Simulation summary

At the r²SCAN level, chlorine impurity at the CSL Σ7 (21-30)[0001] symmetric tilt boundary in close-packed hexagonal ruthenium (solute on the most highly compressed Ru site, 0.61 nm² of boundary per solute atom) (remark: this method missed its lab check; the solute relaxes over 1 Å off that site) shows an E_seg vs. substitutional solute in bulk Ru (E_seg < 0: segregation favored) of -2.15 eV.